{"formula": "SrCaPt2Ga2", "sg": "P-3m1", "xc": "DFT (r2SCAN)", "nearest neighbours (Pt–Ga) [Å]": 2.51, "nearest neighbours (Ca–Pt) [Å]": 3.13, "nearest neighbours (Sr–Ga) [Å]": 3.36}
{"formula": "Tl3In(AsO4)2", "sg": "C2/m", "xc": "DFT (r2SCAN)", "nearest neighbours (As–O) [Å]": 1.67, "nearest neighbours (In–O) [Å]": 2.17, "nearest neighbours (Tl–O) [Å]": 2.74}